Computed values

PBEsol run on matlockite-type SrFCl (P4/nmm), -1.5% uniaxial strain along [100] finished: calculated E_g^dir = 5.674 eV